Computed values

Formula	Symmetry	Case	Theory	Remark	Result
rock-salt PbSe	-	Pt_Pb	HSE06	spin-orbit coupling matters here, and is left out; less sure for a partly filled d or f shell; a charge may not be stable; a lower state may be missing; this method missed its lab check	transition level above valence band (+2/0) 0.14 eV; transition level below conduction band (+2/0) 0.58 eV
the reaction NiCl2* → NiCl* + Cl* on Al/Ni-terminated NiAl(110) precovered with 5.3 C2H5 per nm²	-	0.94 nm² cell	harmonic transition-state theory on RPBE//rev-vdW-DF2	the layer has a lower arrangement that the search missed; the saddle has no imaginary mode on a rigid slab; counts from the reactant's rearranged layer; the top may be too high, as its layer is in a higher form than the reactant's	log10 of the reaction probability per collision from the gas (300 °C, if the layer doesn't block it) -2.4
pristine GaP(110)	-	reaction Bi(CH3)3(g) → Bi(CH3)2* + CH3* (dissociative adsorption; Bi(CH3)2 goes to the P atom and CH3 to the Ga atom) at two bonded surface atoms (bare Ga and bare P), 1.25 nm² supercell	r2SCAN+rVV10	so low a frequency is only rough	lower bound on the transition state's imaginary frequency 80 cm-1
Pca2₁ HfO2 with 12.5% Cr on cation sites, compensated by vacancies on 3.12% of O sites	-	fully relaxed, one Hf28Cr4O62 SQS, lowest unconstrained polarization switching pathway found for 32 f.u.	r2SCAN+rVV10	not checked against measurements; may not be the barrier out of the starting state; the saddle is unconfirmed; may be too low	switching barrier 58.9 meV per formula unit
AlAs	-	O_As–Va_Al pair, minimum-energy configuration at every charge state	r2SCAN	not checked against measurements	relaxation volume (charge -2, Fermi level at the valence band top) -33.3 Å³; relaxation volume (charge -2, Fermi level at the conduction band bottom) -27.0 Å³; slope of the formation energy with tensile biaxial strain in the (001) plane (charge -2, Fermi level at the valence band top) 165 meV/%; slope of the formation energy with tensile strain under uniaxial stress along [110] (charge -2, Fermi level at the valence band top, minimum over orientations) 52 meV/%; slope of the formation energy with tensile strain under uniaxial stress along [110] (charge -2, Fermi level at the valence band top, maximum over orientations) 111 meV/%
Si	-	In_Si–Pt_Si pair, charge 0, spin 1/2, about Cs symmetry, nucleus: Si with 4 Si at 2.36 Å, 7.85 Å from the atom with the most spin, mean of 2 alike	r2SCAN on HSE06 geometries	the isotropic part lacks core polarization	isotropic ²⁹Si hyperfine coupling a -13.1 MHz; axial ²⁹Si hyperfine coupling b (A∥ = a + 2b) -2.32 MHz
one F atom on free-standing monolayer 1H-WSe2 with two Se vacancies, one in each face and as close as they can be	-	-	r2SCAN+rVV10	r2SCAN+rVV10 missed the one such barrier measured; bonds of the sheet break open	energy relative to the free atom (at the transition state for passing through) -1.93 eV; energy relative to ½ F2 (at the transition state for passing through) -1.08 eV; energy relative to an adatom on the pristine sheet (at the transition state for passing through) -0.40 eV
Fe	Im-3m	one boron atom captured by a single vacancy, ferromagnetic state, vacancies in thermal equilibrium, B2H6 and H2 partial pressures both 1 bar, provided no compound forms	r2SCAN on rescaled RPBE geometries	not checked against measurements; this functional tends to overestimate metals' moments; beyond the dilute limit, so only a formal value	log10 of the solubility in B atoms per host atom (400 °C) 1.8; log10 of the solubility in B atoms per host atom (800 °C) 3.7
otherwise clean Ge(001)-2×1	-	reaction GaCH3* → Ga* + CH3* (decomposition of an adsorbed fragment; the group's CH3 moves to a surface Ge atom that is two bonds from its site) bridging the two atoms of one dimer (Ge and Ge), 2.56 nm² cell	transition-state theory on HSE06-D3(BJ)//r2SCAN+rVV10	r2SCAN+rVV10 missed its lab check on barriers; the surface rearranged as it relaxed	log10 of the rate constant of crossing the barrier in s⁻¹ (from the start of the path, 300 °C) 3.6; log10 of the rate constant of crossing the barrier in s⁻¹ (from the start of the path, 400 °C) 4.9; log10 of the rate constant of crossing the barrier in s⁻¹ (from the start of the path, 500 °C) 5.9
zinc-blende ZnS	F-43m	Au_Zn, minimum-energy configuration at every charge state	HSE06	not checked against measurements	change in formation energy at a hydrostatic volume change of -1.5% (charge -1, Fermi level at the valence band top) 39 meV; change in formation energy at a hydrostatic volume change of +1.5% (charge -1, Fermi level at the valence band top) -38 meV; change in formation energy at -2% biaxial strain in the (001) plane in the most favourable orientation (charge -1, Fermi level at the valence band top) -22 meV; change in formation energy at +2% biaxial strain in the (001) plane in the most favourable orientation (charge -1, Fermi level at the valence band top) -141 meV; change in formation energy at -1% strain under uniaxial stress along [110] in the most favourable orientation (charge -1, Fermi level at the valence band top) -33 meV; change in formation energy at +1% strain under uniaxial stress along [110] in the most favourable orientation (charge -1, Fermi level at the valence band top) -37 meV
In–O bond cleavage by HCl in the indium silicate cluster model In(OH)2(H2O)-OSi(OH)3 in aqueous solution	-	extra explicit H2O: 3, etchant: 1 M and pre-associated, path: alternative to the lowest found, first step: metal binds the incoming group	PBE0-D3(BJ)/SMD//B3LYP-D4	this method missed its lab check; the metal has fewer neighbors than in many solids, so may react far more easily than its film; the metal may hold too few waters; ωB97M-V's barriers on metals are below measured ones; forms with a further bridge, which can be much lower, were left out	Gibbs energy barrier at 25 °C (largest rise from the reactants or any minimum reached first) 26.2 kJ/mol
substitutional In on an Hf site near the amorphous HfO2/amorphous InGaZn4O7 interface	-	a-HfO2 side, 2.6 Å from interface 1, site with 7 O nearest neighbors	HISS	one site in one model; includes a wider rearrangement of the stack; involves a charge at which the stack's own anions bond to each other; the same calculation in HSE06 missed its lab check	transition level above valence band of amorphous InGaZn4O7 (+1/-1) 1.98 eV
La2Hf2O7 glass	-	reaction Hf-O + H2 → Hf-H + H-O of one molecule with one Hf-O bond, at one 1.98 Å bond chosen for a low-energy saddle point, where the Hf under attack has 6 O neighbours and the leaving O has 1 Hf and 2 La, its other bonds lying at 106° and 128° to this one	PBE0-D3(BJ) on r2SCAN+rVV10 geometries	a learned potential made the glass	theoretical gap of the cell at Γ (before the molecule comes) 6.05 eV; theoretical gap of the cell at Γ (with the molecule beside it, before it reacts) 6.09 eV
SiH3Cl(ads) → SiH3(ads) + Cl(ads) on CoSi2(111) (Si termination, Co precoverage 5.4 nm⁻²)	-	surface cell area 1.12 nm²	harmonic transition-state theory on optB88-vdW//rev-vdW-DF2	the same calculation in rev-vdW-DF2 missed its lab check on clean surfaces' barriers; an adsorbed state may be short-lived; it may split as it lands; the barrier may be too low, as DFT didn't follow the whole path	log10 of the forward rate constant in s⁻¹ (200 °C) 6.5; log10 of the forward rate constant in s⁻¹ (300 °C) 7.5; log10 of the forward rate constant in s⁻¹ (400 °C) 8.2
rutile SnO2	-	Sb_Sn–Zn_Sn pair, charge 0, spin 1/2, about Cs symmetry, nucleus: Sn with 6 O at 2.06 to 2.08 Å, 4.8 Å from the atom with the most spin, mean of 2 alike	r2SCAN on HSE06 geometries	the isotropic part lacks core polarization	isotropic ¹¹⁹Sn hyperfine coupling a 21.8 MHz; axial ¹¹⁹Sn hyperfine coupling b (A∥ = a + 2b) -0.57 MHz
reaction SiH3N(CH3)2* → N(CH3)2* + SiH3* on Si-terminated tetragonal MoSi2(112) precovered with 3.6 (Cp) per nm²	-	surface cell area 1.65 nm²	harmonic transition-state theory on rev-vdW-DF2	this method missed its lab check on clean surfaces' barriers; the layer rearranges into a higher form than its reference, and a lower one may exist; the search may have missed a lower arrangement of the layer; may be too fast, as any rise to the separated fragments isn't counted	log10 of the forward rate constant in s⁻¹ (200 °C) -5.0; log10 of the forward rate constant in s⁻¹ (300 °C) -2.3; log10 of the forward rate constant in s⁻¹ (400 °C) -0.4; log10 of the reaction probability per collision from the gas (300 °C, if the layer doesn't block it) -15.8
Zn(C2H5)2* → Zn(C2H5)* + C2H5* on Mo(110) with 3.6 C2H5/nm² preadsorbed	-	surface cell area 1.12 nm²	RPBE//rev-vdW-DF2	the layer rearranges into a higher form than its reference, and a lower one may exist; the top lies below the separated reactants or products	energy of the transition state relative to the gas-phase reactant 0.26 eV; energy of the transition state less that on the clean surface, both relative to the gas 0.79 eV
AlI3 adsorbed on Al-terminated Al3Ta(110) precovered with 15.1 F per nm²	-	1.4 nm² cell	rev-vdW-DF2	this method missed its lab check on clean surfaces; the surface itself rearranges; the layer rearranges into a lower form than its reference; it may split as it lands; the layer has a lower arrangement that the search missed; the search may have missed a lower arrangement of the layer; may include a further rebuilding of the surface; it binds differently on the clean surface	change in adsorption energy from the clean surface (positive if weaker) 2.13 eV
Si• with Ge, O and Si back bonds near the interface of HfO2/SiO2 on Si0.5Ge0.5(001) coherently strained to Si	-	0.4 Å into the Si0.5Ge0.5 from interface 4, the lower (001) face of Si0.5Ge0.5 against SiO2, total charge 0, reaction: among the atoms of Si• + HF, a step that breaks Hf-F and forms Si-F	LC-ωPBE	one path at one site in one model; a more direct path may be much lower; the reactants have a lower arrangement; not checked against measurements	forward barrier 1.80 eV
aqueous oxidation of the Si-Si bond of SiH2(NH2)-SiH3 (a cluster model of silicon-rich nitride) by H2O2	-	with 3 extra water molecules treated explicitly, 1 mol L⁻¹ etchant, oxidation via a multistep mechanism	ωB97M-V/C-PCM//B3LYP-D4	this method missed its lab check; probably overstates the barrier, as another protonated group would leave first; probably too high, as this functional overestimates saddles with a long O-O bond	Gibbs energy barrier at 25 °C (largest rise from the reactants or any minimum reached first) 65.7 kJ/mol; log10 of the Eyring rate per bond in s⁻¹ (25 °C, 1 mol/L of etchant) 1.3
pristine wurtzite ZnO(10-10)	-	etch step (*F)(*O)3ZnF → the surface without it + ZnF2(g) (ZnF2 leaving; once the site has reacted with 2 HF), 1.34 nm² surface cell	RPBE//r2SCAN+rVV10	not checked against measurements; it's only for a move to another site	reaction energy (to the adsorbed products, before desorption) 1.29 eV
MgO	-	Cu_Mg, charge +1, spin 1, about Oh symmetry, nucleus: Cu with 6 O at 2.03 Å, part of the defect and with the most spin	r2SCAN on HSE06 geometries	-	net spin on the atom (in its Voronoi cell) 0.969 electrons
aqueous-phase Mo–O bond scission via O-attack of NH2OH on the MoO3 model cluster MoO2(OH)-OMoO2OH	-	3 additional explicit H₂O, etchant at 1 mol L⁻¹, path starting with binding of the new group at the metal center	ωB97M-V/SMD//B3LYP-D4	this method missed its lab check; includes the metal's uptake of water; the metal may hold too few waters; forms with a further bridge, which can be much lower, were left out	electronic energy of the intermediate relative to the separated reactants (with the bond whole and a new group other than water on the metal) -117.2 kJ/mol; electronic energy of the second transition state relative to the separated reactants (Mo-O breaks) -72.9 kJ/mol; electronic energy of the product complex relative to the separated reactants -91.3 kJ/mol
rhombohedral BaTiO3	-	Pt_Ti	HSE06	-	lowest stable charge -2 e